Calculated properties

When the gas-phase dissociative electron attachment e⁻ + C2H3F → C2H3 + F⁻ (parent molecule: fluoroethylene) is calculated with r2SCAN-D4//ωB97X-D3(BJ) (remark: not checked against measurements), the 0 K thermochemical limit for the reaction is 1.89 eV.